Simulation summary

formula & symmetry & case & functional & remark & result & lab value \\
\hline
Sc3TlB & Pm-3m & neutral Sc vacancy, 35-atom cell & HSE12s & - & DOS near E$_{F}$ (about ±0.4 eV) 0.648 states/eV per atom & - \\
SrCuTeO6 & P312 & neutral Li interstitial, 27-atom cell & PBEsol+U & - & DOS near E$_{F}$ (about ±0.4 eV) 0.227 states/eV per atom; spin polarization ratio near the Fermi energy 87.37 %; net spin magnetization integrated over the cell 4.001 Bohr magnetons; maximum local spin moment 0.651 Bohr magnetons & - \\
alpha-molybdenum diboride & - & $\mathrm{N_{B}}$ defect, 1 of 16 replaced & DFT-LDA & - & DOS near E$_{F}$ (about ±0.4 eV) 0.374 states/eV per atom & - \\
Mg$_{2}$InGa & P4/mmm & - & MS2 & - & DOS near E$_{F}$ (about ±0.4 eV) 0.367 states/eV per atom & - \\
CaAuBi & R-3m & $\mathrm{Au_{Bi}}$[0] defect, 24-site supercell & PBEsol+D3(BJ) & - & DOS near E$_{F}$ (about ±0.4 eV) 0.222 states/eV per atom & - \\
dimolybdenum carbide & P-31m & $\mathrm{O_{C}}$ defect (site 2 of 2), 1 of 9 replaced & HSE & - & DOS near E$_{F}$ (about ±0.4 eV) 0.489 states/eV per atom & - \\
Rh$_{2}$Pt & Pnma & $\mathrm{Vac_{Pt}}$[0] defect, 24-site supercell & r²SCAN & - & DOS near E$_{F}$ (about ±0.4 eV) 1.495 states/eV per atom & - \\
Zr$_{4}$NbC$_{5}$ & R-3m & $\mathrm{Vac_{C}}$[0] defect (site 2 of 3), 30-site supercell & GGA-PBEsol & - & DOS near E$_{F}$ (about ±0.4 eV) 0.251 states/eV per atom & - \\
Ti5Se4 & I4/m & I substituting for Se, 1 in 12 & GGA-PBEsol & - & DOS near E$_{F}$ (about ±0.4 eV) 0.717 states/eV per atom & - \\
YAuAgIn & Imm2 & - & r²SCAN & - & DOS near E$_{F}$ (about ±0.4 eV) 0.350 states/eV per atom; polycrystalline shear modulus in the Voigt-Reuss-Hill approximation 24.42 GPa; Young's modulus E in the Hill approximation 67.42 GPa; Poisson's ratio (Voigt–Reuss–Hill average) 0.381; longitudinal sound speed in the polycrystalline material 3.543 km s⁻¹; transverse elastic wave velocity in the polycrystal 1.555 km s⁻¹ & - \\
B2 CoFe & Pm-3m & - & GGA-PBEsol & - & DOS near E$_{F}$ (about ±0.4 eV) 0.868 states/eV per atom; spin polarization ratio near the Fermi energy -64.78 %; maximum local spin moment 2.736 Bohr magnetons & ordered moment 2.9 μB (for Fe) \\
Zr6BI12 & R-3 & Nb substituting for Zr, 1 in 12 & BEEF-vdW & doubtful: the average over energy may be far from the value at the Fermi level itself, and can even change the other way & DOS near E$_{F}$ (about ±0.4 eV) 0.242 states/eV per atom & - \\
La$_{2}$MnIr$_{3}$P$_{4}$ & P-4m2 & $\mathrm{Vac_{P}}$[0] defect (site 1 of 3), 30-site supercell & GGA-PBEsol & doubtful & DOS near E$_{F}$ (about ±0.4 eV) 0.597 states/eV per atom; spin polarization ratio near the Fermi energy -4.04 %; net spin magnetization integrated over the cell 1.422 Bohr magnetons; maximum local spin moment 1.727 Bohr magnetons & - \\
SnW$_{2}$MoS$_{8}$ & Pmm2 & $\mathrm{Ta_{W}}$ defect (site 1 of 2), 1 of 4 replaced & DFT-LDA & - & DOS near E$_{F}$ (about ±0.4 eV) 0.319 states/eV per atom & - \\
Ti3Fe8Al & P3m1 & Ta substituting for Ti (next to 1 Al, 12 Fe and 3 Ti), 1 in 9 & r²SCAN & doubtful & DOS near E$_{F}$ (about ±0.4 eV) 0.582 states/eV per atom; spin polarization ratio near the Fermi energy -6.28 %; net spin magnetization integrated over the cell 42.81 Bohr magnetons; maximum local spin moment 2.481 Bohr magnetons & - \\
Ta5Si3 & Fmmm & Co substituting for Si (site 1 of 3), 1 in 12 & HSE12s & - & DOS near E$_{F}$ (about ±0.4 eV) 0.262 states/eV per atom & - \\
MnFeCu$_{2}$Te$_{4}$ & P-42m & - & r²SCAN & not the ground state & DOS near E$_{F}$ (about ±0.4 eV) 0.480 states/eV per atom; spin polarization ratio near the Fermi energy 37.21 %; maximum local spin moment 3.872 Bohr magnetons & - \\
La$_{2}$Ir$_{4}$Ge$_{3}$Si & C222 & $\mathrm{Zn_{Ge}}$ defect (4-fold site), 1 of 9 replaced & vdW-DF-cx & - & DOS near E$_{F}$ (about ±0.4 eV) 0.551 states/eV per atom & - \\
Ta2Si & I4/mcm & - & optB88-vdW & - & DOS near E$_{F}$ (about ±0.4 eV) 0.595 states/eV per atom & - \\
Ag$_{3}$Sb & Pmmn & - & AM05 & - & DOS near E$_{F}$ (about ±0.4 eV) 0.242 states/eV per atom & - \\
LaCoC & P42/mmc & Gd substituting for La, 1 in 8 & HSE & doubtful: the cells may be in different spin or electronic states, so their differences needn't come from the stated change & DOS near E$_{F}$ (about ±0.4 eV) 0.259 states/eV per atom; net spin magnetization integrated over the cell 18.77 Bohr magnetons & - \\
TaV3Cr2Co2 & I4mm & - & GGA-PBEsol & - & DOS near E$_{F}$ (about ±0.4 eV) 1.006 states/eV per atom; spin polarization ratio near the Fermi energy 14.28 %; polycrystalline shear modulus in the Voigt-Reuss-Hill approximation 70.75 GPa; Young's modulus E in the Hill approximation 192.3 GPa; maximum local spin moment 0.719 Bohr magnetons; alloy formation enthalpy from the P4/mmm parent compounds Ta$_{2}$CrCo and V$_{2}$CrCo 27.63 meV atom⁻¹ & - \\
delafossite PdCoO$_{2}$ & - & $\mathrm{Ca_{Co}}$ defect, 1 of 7 replaced & r²SCAN & doubtful & DOS near E$_{F}$ (about ±0.4 eV) 0.353 states/eV per atom & - \\
antiperovskite Cr$_{3}$GaN & - & $\mathrm{P_{N}}$ defect, 1 of 8 replaced & mBEEF & - & DOS near E$_{F}$ (about ±0.4 eV) 0.879 states/eV per atom & - \\
TiSn$_{3}$SAsSe$_{6}$ & Cm & closely spaced impurity pair & r2SCAN+D3(BJ) & - & DOS near E$_{F}$ (about ±0.4 eV) 0.284 states/eV per atom & - \\
L12 NbRh$_{3}$ & - & $\mathrm{Pt_{Rh}}$ defect, with 3.7% platinum & DFT-LDA & - & DOS near E$_{F}$ (about ±0.4 eV) 0.620 states/eV per atom & - \\
Pt$_{5}$ZnAs & P4/mmm & $\mathrm{B_{i}}$[0] defect, 28-site supercell & optB88-vdW & - & DOS near E$_{F}$ (about ±0.4 eV) 0.281 states/eV per atom & - \\
YRh$_{4}$Ge$_{2}$ & P4$_{2}$/mnm & - & HISS & - & DOS near E$_{F}$ (about ±0.4 eV) 0.408 states/eV per atom & - \\
Hf$_{3}$NbN$_{4}$ & R-3m & $\mathrm{Ta_{Nb}}$ defect, 1 of 4 replaced & HSE & - & DOS near E$_{F}$ (about ±0.4 eV) 0.265 states/eV per atom & - \\
PtNi$_{3}$ & Cmmm & $\mathrm{Al_{Pt}}$ defect, 1 of 8 replaced & GGA-PBEsol & - & DOS near E$_{F}$ (about ±0.4 eV) 1.451 states/eV per atom; spin polarization ratio near the Fermi energy -50.17 %; net spin magnetization integrated over the cell 16.62 Bohr magnetons; maximum local spin moment 0.732 Bohr magnetons & - \\
NbW$_{3}$S$_{6}$Te$_{2}$ & P3m1 & $\mathrm{N_{S}}$ defect (site 2 of 6), 1 of 18 replaced & r2SCAN+D3(BJ) & - & DOS near E$_{F}$ (about ±0.4 eV) 0.339 states/eV per atom & - \\
Sn3Si5 & P3m1 & neutral Sn vacancy (next to 4 Sn), 32-atom cell & r²SCAN & doubtful & DOS near E$_{F}$ (about ±0.4 eV) 0.204 states/eV per atom & - \\